Task: estimate the r²SCAN result for the Ti$_3$Cu$_2$Al$_4$(010) surface (C2/m) (slab thickness = 8.5 Å).
Answer: ⟨d$_{NN}$⟩ 2.529 Å, z$_{max}$ − z$_{min}$ of the slab's atomic positions 6.723 Å and minimum interatomic distance 2.372 Å

Q: What does GGA-PBEsol give for Ba$_2$ZnNAs (P2$_1$/m)?
A: The calculated E$_g$ is 0.60 eV.

Q: What does rev-vdW-DF2 give for Sb$_5$As$_3$Se$_{12}$ (Pm)?
A: The cell volume per atom is 26.4 Å³ per atom.

Q: What does HISS give for an atomically thin sheet of In$_5$GaTeSe$_5$ (Cm) (layer count 1)?
A: The average electron effective mass is 0.19 m0.